1. gas-phase dissociative ionization e⁻ + Mn(EtCp)(OH) → Mn(OH) + EtCp⁺ + 2 e⁻: r2SCAN-D4//ωB97X-D3(BJ) (remark: not checked against measurements; a ground state's spin is unsure) thermochemical threshold energy at 0 K 10.76 eV
2. bare In0.5Ga0.5As(110), F atom (bonded to C; one of 6 alike) of intact adsorbed hexafluoroacetylacetone (enol), coverage 0.69 per nm²: PBEsol ΔSCF on r2SCAN+rVV10 geometries (remark: not checked against measurements; the alloy is an ordered stand-in) core-level F 1s binding-energy shift (relative to F bonded to C in gaseous Hhfac, a mean over 6 such atoms) -1.90 eV
3. initially bare Si(111), with adatoms and rest atoms (2×2), after adsorbing 2.6 I per nm², reaction HI(g) → I(surface) + 1/2 H2(g), 1.53 nm² cell: r2SCAN+rVV10 (remark: this method missed its lab check on metals; a rebuilt layer, which a real surface needn't reach) mean reaction energy (from zero up to this coverage) -2.04 eV
4. dissociation of adsorbed CH3CH(CH3)OH into adsorbed CH3CH(CH3)O and H on Mo(110) at an EtCp precoverage of 2.3 nm⁻², lateral cell area: 1.75 nm²: harmonic transition-state theory on RPBE//rev-vdW-DF2 (remark: may be too fast, as any rise to the separated fragments isn't counted; the reactant is unbound in this method, so this means little) log10 of the forward rate constant in s⁻¹ (200 °C) 8.5, log10 of the forward rate constant in s⁻¹ (300 °C) 9.3, log10 of the forward rate constant in s⁻¹ (400 °C) 9.8
5. Mn-doped wurtzite ZnO with Mn on 25% of cation sites, fully relaxed, single Zn36Mn12O48 SQS: r2SCAN+rVV10 (remark: an electronic state is unsure) density 5.424 g/cm³
6. O2 Si1, struck Si lattice atom, α-quartz structure, PKA coordinated by 4 O, 180-atom supercell, T = 0 K, recoil direction ~3° from [11-20] and 56° from the direction to a bonded neighbor, impact parameter 0.3 Å to the Si atom 4.9 Å ahead: r2SCAN molecular dynamics greatest kinetic energy of any other atom (after a recoil of 11.9 eV) 3.0 eV, greatest kinetic energy of any other atom (after a recoil of 14.3 eV) 2.7 eV, greatest kinetic energy of any other atom (after a recoil of 17.2 eV) 2.7 eV, greatest kinetic energy of any other atom (after a recoil of 20.6 eV) 2.6 eV, greatest kinetic energy of any other atom (after a recoil of 24.8 eV) 2.9 eV, greatest kinetic energy of any other atom (after a recoil of 29.7 eV) 3.6 eV
7. initially bare amorphous Al2O3, after replacing 5.4 O per nm² by 2 Cl each, 1.11 nm² cell: HSE06//r2SCAN+rVV10 (remark: a rebuilt layer, which a real surface needn't reach; one patch of a glass that a learned potential made) shift of the vacuum level from the unmodified surface (against the potential deep in the slab) 1.60 eV
8. 4H-SiC, vacancy-S pair (V(Si)–S(C)), hk configuration, C(h) and Si(k) sites, total magnetic moment 2 μ_B for q = 0 and 1 μ_B for q = -1: r2SCAN (remark: the spin is unsure) mass-weighted displacement ΔQ between the charge states (0/-1) 0.74 amu^½ Å, largest displacement of an atom between the charge states (0/-1) 0.05 Å
9. amorphous InGaZnO_x (In/Ga/Zn molar ratio 3/2/1), O atom (bonded to 1 In and 2 Ga; 3.41 Å from the defect) at interstitial H (charge +1; as a hydroxyl; nearest metals Ga at 2.4 Å, In at 2.5 Å, In at 2.8 Å, In at 2.9 Å and In at 3.0 Å): r2SCAN (remark: such values missed their lab check; a learned potential made the glass) quadrupole coupling C_Q of ¹⁷O 5.03 MHz, field-gradient asymmetry η 0.14
10. Ga-Zn-O in the amorphous phase (Ga:Zn at. ratio 5:1), 14 O atoms (those within 4 Å of the defect) at an O vacancy holding one H (charge +1; as H on metal; the missing O was bonded to 3 Ga; nearest metals Ga at 1.8 Å, Ga at 1.8 Å, Ga at 2.0 Å, Zn at 2.9 Å and Ga at 3.0 Å): r2SCAN (remark: not checked against measurements; a learned potential made the glass; without the cell's charged background, about 0.2 eV higher per unit of positive charge) mean initial-state O 1s binding-energy shift (relative to the same atoms without the defect) 0.09 eV
11. Si2 Ti1 [Fddd, No. 70], added Mg atom, on a Si site, having kicked out the Si atom: r2SCAN magnetic moment of Mg 0 μB, relaxation volume 25.9 Å³, shortest Mg-Si distance 2.54 Å, shortest Mg-Ti distance 2.58 Å
12. substitutional N on an O site near the amorphous HfO2/amorphous InGa3Zn2O8 interface, site in the amorphous InGa3Zn2O8 film, 2.3 Å off interface 1, bonds to 2 gallium and 1 indium: HSE06 (remark: one site in one model; the glass itself may hold the carrier; includes a wider rearrangement of the stack; not converged with the cell's size; its depth differs with its charge; this method missed its lab check; includes rebonding) mass-weighted displacement ΔQ between the charge states (+4/+1) 34.9 amu^½ Å